crystal & symmetry & functional & remark & energy per atom referenced to the P4mm atomic arrangement [meV atom⁻¹] \\
\hline
monoclinic Sc$_2$YAlN$_4$ & Cm, #8 & r²SCAN50 & doubtful: it includes the strain energy of another functional's geometry & -45.93 \\